{"compound": "V2Cu", "space_group": "P-3m1", "method": "DFT (LDA)", "near-Fermi-level density of states (DOS, window half-width ≈ 0.2 eV) [states/eV per atom]": 1.247}
{"compound": "In4Al2P3As3", "space_group": "P3m1", "method": "DFT (r2SCAN)", "effective mass of electrons [m0]": 0.09}
{"compound": "La2FeAlO6", "space_group": "P4/mmm", "method": "DFT (LDA)", "magnetic moment [μ_B/atom]": 0.42}
{"compound": "Ti2PtPdGa2", "space_group": "P-6m2", "method": "HSEsol", "near-Fermi-level density of states (DOS, window half-width ≈ 0.2 eV) [states/eV per atom]": 0.429}
{"compound": "Mg4Zn4S7Se", "space_group": "P3m1", "system": "+1.5% biaxial strain in the (10-10) plane", "method": "MACE-MPA-0 (machine-learned potential)", "average volume per atom [Å³ per atom]": 22.6}
{"compound": "Ti3Ni4Ge2Si2", "space_group": "Immm", "method": "SevenNet-0 (machine-learned potential)", "formation enthalpy [eV per atom]": -0.76}
{"compound": "SrMn3O4", "space_group": "P4/mmm", "method": "DFT (r2SCAN)", "crystal density [g/cc]": 4.795, "average nearest-neighbour interatomic distance [Å]": 2.043, "lattice parameter a [Å]": 5.633, "length of lattice vector c [Å]": 3.453, "average nearest-neighbor distance at the 4-coordinate Mn site [Å]": 1.974}
{"compound": "RhCo3Ni2Ga6", "space_group": "I4/mmm", "method": "DFT (r2SCAN)", "near-Fermi-level density of states (DOS, window half-width ≈ 0.4 eV) [states/eV per atom]": 0.342, "spin polarization ratio near the Fermi energy [%]": 10.55, "maximum site-projected spin moment [μ_B]": 1.163}
{"compound": "MnFePtNi", "space_group": "P4mm", "method": "DFT-PBEsol", "remark": "not the ground state", "lattice parameter a [Å]": 3.046, "length of lattice vector c [Å]": 5.502, "crystal density [g/cc]": 11.86, "average nearest-neighbour interatomic distance [Å]": 2.520, "smallest first-neighbour distance of nickel [Å]": 2.476, "first-shell Ni bond distance (max.) [Å]": 3.046}
{"compound": "BaTiP2", "space_group": "R-3m", "method": "DFT-PBEsol", "remark": "without LO-TO splitting", "highest optical phonon frequency at Γ [cm^-1]": 305}
{"compound": "MgNb5O12", "space_group": "C2", "method": "DFT-PBEsol", "near-Fermi-level density of states (DOS, window half-width ≈ 0.4 eV) [states/eV per atom]": 0.248}
{"compound": "AgMnSi", "space_group": "P4/nmm", "method": "PBEsol+SOC", "near-Fermi-level density of states (DOS, window half-width ≈ 0.2 eV) [states/eV per atom]": 0.394, "maximum site-projected spin moment [μ_B]": 2.168, "maximum absolute m_orb over all atomic sites [μ_B]": 0.020}